DFT results

Crystal  Space group  Theory  Remark  Result
MoVS4  P-6m2  HSE06  -  calculated bandgap 0.2 eV
LaFeAs2  Pmma  r2SCAN  -  net spin moment 0.0 μB/atom
AuIrMg5  P4/mmm  r2SCAN  -  density of states at the Fermi level with spin-orbit coupling 0.36 per eV per atom
V2Er5O12  P-1  r²SCAN+U  -  net magnetic moment excluding 4f moments 0.00 μB per formula unit
AgYBr4  C2/m  r²SCAN+rVV10  -  formation energy -1.5 eV/atom
K2LiUBr6  Fm-3m  r²SCAN+U  -  mean atomic volume 35 Å3/atom
C10H18F6N4Si  P21/c  r²SCAN+rVV10  -  a-axis hole mass mh,a 1.8 m_0; hole mass along the b-axis 11 m_0; effective mass of holes along c* 13 m_0
TlAuAg2Mg2Sc2  P-4m2  r2SCAN  -  number of electrons in occupied 6s states per Tl atom 1.6; EF-referenced center of mass of the occupied Tl 6s partial DOS -7.24 eV; number of electrons in occupied 6p states per Tl atom 3.2; EF-referenced center of mass of the occupied Tl 6p partial DOS -2.43 eV
HfInCuSe2S  Cmcm  r2SCAN  -  electron m* (∥ a) 0.24 m_0; me*[001] 1.2 m_0; electron effective mass along the b axis 2.0 m_0
Mg5CaNaKSi8O22F2  C2  r2SCAN  -  formation energy -3.1 eV/atom
Sc6P2N  P21/c  r2SCAN  -  optical absorption per unit volume of a small spherical particle in water between 400 and 700 nm 19 μm²/μm³; optical absorption per unit volume of a small spherical particle in water between 700 and 1350 nm 7.9 μm²/μm³
Zn4NaAsP2  R-3m  r2SCAN  -  formation energy -0.4 eV/atom
C11H9Cl2NO6  P-1  r²SCAN+rVV10  -  electric field gradient Vzz at N 1.96 ×10²¹ V/m²; η of the EFG at N 0.25; absolute value of eQV_zz/h at the nitrogen nucleus 0.967 MHz; highest-frequency N NQR line 0.786 MHz
Pd2BaSe4  P21/m  r²SCAN+rVV10  -  number of electrons in occupied 5p states per Ba atom 6.0; occupied Ba 5p band center relative to the valence band maximum -12.84 eV; number of electrons in occupied 4d states per Pd atom 9.0; occupied Pd 4d band center relative to the valence band maximum -2.48 eV; number of electrons in occupied 4p states per Se atom 4.6; occupied Se 4p band center relative to the valence band maximum -2.79 eV
HoGa3  Pm-3m  r2SCAN  metallic, and in good metals electrons carry most of the heat  Wiedemann–Franz estimate of κe at room temperature 50 W/(m K); bulk/shear modulus ratio 1.84; vl 3.97 km/s; transverse speed of sound 2.23 km/s; Debye velocity 2.48 km/s; Debye temperature 278 K; theoretical minimum κL 0.66 W/(m K)
GaFrS2  C2/c  r²SCAN+rVV10  -  electric field gradient Vzz at S -9.74 ×10²¹ V/m²; η of the EFG at S 0.41; absolute value of eQV_zz/h at the sulfur nucleus 16.3 MHz; highest-frequency S NQR line 8.40 MHz
PuMgS2  P-3m1  r2SCAN  -  formation energy -1.9 eV/atom
Pd4Sc3Y2Si6  Immm  r2SCAN  -  formation energy -1.0 eV/atom
In2Mg2S5  P-3m1  r²SCAN+rVV10  -  B0 43 GPa
LiTl2CrCl6  P-3m1  r²SCAN+U+rVV10  -  in-plane (ab) hole effective mass 2.4 m_0; c-axis hole effective mass 11 m_0
AuSc4C2S  P-6m2  r2SCAN  -  net spin moment 0.1 μB/atom
CsPuH2Br8  P-1  r²SCAN+rVV10  -  formation energy -1.1 eV/atom
NiCoP  P4/nmm  HSE06  -  calculated bandgap 0.0 eV
Sc2AgIn3  Pmm2  r2SCAN  -  interband part of Im ε(ω) at a photon energy of 0.5 eV 46; interband part of Im ε(ω) at a photon energy of 0.75 eV 27; interband part of Im ε(ω) at a photon energy of 1 eV 33; interband part of Im ε(ω) at a photon energy of 1.25 eV 31; interband part of Im ε(ω) at a photon energy of 1.5 eV 24; interband part of Im ε(ω) at a photon energy of 2 eV 21
In3Zr2Y4N3  C2/c  r2SCAN  -  average Y Bader charge 1.62 e; average Zr Bader charge 1.50 e; average In Bader charge -1.15 e; average N Bader charge -2.02 e
MnMgCa2Se4  P2/m  r2SCAN  -  convex hull distance ΔE_hull 43 meV per atom; cohesion energy 4.12 eV/atom; ρ_calc 4.27 g cm⁻³
Sc3Cu  Immm  r2SCAN  -  number of electrons in occupied 3d states per Sc atom 1.9; EF-referenced center of mass of the occupied Sc 3d partial DOS -1.12 eV; number of electrons in occupied 3d states per Cu atom 9.7; EF-referenced center of mass of the occupied Cu 3d partial DOS -3.38 eV
Mg3Zn2  P42/mnm  r2SCAN  -  interband part of Im ε(ω) at a photon energy of 0.5 eV 145; interband part of Im ε(ω) at a photon energy of 0.75 eV 72; interband part of Im ε(ω) at a photon energy of 1 eV 59; interband part of Im ε(ω) at a photon energy of 1.25 eV 55; interband part of Im ε(ω) at a photon energy of 1.5 eV 43; interband part of Im ε(ω) at a photon energy of 2 eV 21
ordered Mg0.5Zn0.5Pt  P4/mmm  r2SCAN  -  maximum ρλ over the transport axes 12.7 ×10⁻¹⁶ Ω m²
AuPtZrMg  F-43m  r2SCAN  -  Zr 4d projected DOS at the Fermi level (states/eV per Zr atom) 1.09; Pt 5d projected DOS at the Fermi level (states/eV per Pt atom) 0.27; Au 5d projected DOS at the Fermi level (states/eV per Au atom) 0.13
ZnBiO3  R3  r2SCAN  -  shear modulus μ 34.3 GPa; Young's modulus 94.7 GPa; ν 0.38; ρ_calc 8.44 g cm⁻³; bulk modulus −V(∂P/∂V) 129 GPa; Ranganathan–Ostoja-Starzewski anisotropy index 2.8
Zn3Hf2Sc3  Immm  r2SCAN  -  maximum ρλ over the transport axes 33.9 ×10⁻¹⁶ Ω m²